DFT results

Calculations on an Ir atom occupying a Hf lattice site (IrHf) in HfO₂ (space group Pca2₁, #29) with r²SCAN with HSE06 band edges (remark: spin-orbit coupling matters here, and is left out; less sure for a partly filled d or f shell; an unsure finite-size correction; the host's gap may be too narrow) yield a transition level ε(3-/5-) measured from the VBM of 4.74 eV and a transition level ε(3-/5-) measured down from the CBM of 1.34 eV.

Calculations on Rh on Mg's site in MgAl2O4 spinel (space group Fd-3m) with DD-RSH-CAM (remark: less sure for a partly filled d or f shell; the host's gap may be too wide) yield a transition level ε(0/-) measured from the VBM of 6.87 eV, a transition level ε(0/-) measured down from the CBM of 2.37 eV, a transition level ε(-/3-) measured from the VBM of 8.56 eV and a transition level ε(-/3-) measured down from the CBM of 0.68 eV.

Calculations on a substitutional Cd impurity (CdSi) in Si-I (total magnetization (μB): 1 for q = -1, 0 for q = -2) with hybrid DFT (HSE06) yield a transition level ε(-/2-) measured from the VBM of 0.81 eV and a transition level ε(-/2-) measured down from the CBM of 0.33 eV. Experiment gives Si (Fd-3m) a defect level above the valence band of 0.55 eV (for Cd, double acceptor, (0/-), substitutional) and a defect level below the conduction band of 0.45 eV (for Cd, double acceptor, substitutional).

With hybrid DFT (HSE06), we obtain for the complex formed by a vacancy on the Te sublattice and interstitial H (V_Te–Hᵢ) in sphalerite-type CdTe (ground-state configuration in each charge state) (remark: the pair may not be bound; not checked against measurements) a transition level ε(3+/+) measured from the VBM of 0.09 eV, a rate of change with pressure of ET − EV for the (+3/+1) level of -197 meV/GPa and a d(EC − ET)/dp, +3/+1 level of 283 meV/GPa.

Calculations on interstitial Al (Alᵢ) in ordered Mg₀.₅Zn₀.₅Se (space group P4̄m2, #115) (chemically ordered alloy) with DD-RSH-CAM (remark: a lower state may be missing; this method missed its lab check) yield a transition level ε(3+/+) measured from the VBM of 2.27 eV and a transition level ε(3+/+) measured down from the CBM of 1.48 eV.

Calculations on P on Si's site next to a vacancy of N in beta-Si3N4 (space group P63/m) (on the N site with 3 Si neighbours at a mean 1.74 Å, net spin 1 μB at charge +1 and 0 μB at charge 0) with HISS (remark: one charge is never the lowest (negative U); this method missed its lab check) yield a transition level ε(+/0) measured from the VBM of 1.99 eV and a transition level ε(+/0) measured down from the CBM of 4.64 eV.

Calculations on interstitial Ru (Ruᵢ) in ordered GeSe₀.₇₅S₀.₂₅ (space group P1̄, #2) (chemically ordered alloy) with hybrid DFT (HSE06) (remark: a lower state may be missing; less sure for a partly filled d or f shell; a charge may not be stable; this method missed its lab check) yield a transition level ε(-/2-) measured from the VBM of 0.92 eV and a transition level ε(-/2-) measured down from the CBM of 0.54 eV.

With DFT (r2SCAN), we obtain for a Sb atom occupying a B lattice site (SbB) in cubic BAs (ground-state configuration in each charge state) (remark: not checked against measurements) a transition level ε(+/0) measured from the VBM of 1.01 eV, a rate of change with pressure of ET − EV for the (+1/0) level of -3 meV/GPa and a d(EC − ET)/dp, +1/0 level of -4 meV/GPa.